r²SCAN+rVV10 predicts that C10H14N2O8P2Zn2 (space group P21/c) has a hole effective mass along b of 40 mₑ. r²SCAN predicts that CaAg2TiS4 (space group I-42m) has an in-plane (ab) hole effective mass of 1.1 mₑ and a c-axis hole mass m_h,c of 1.2 mₑ.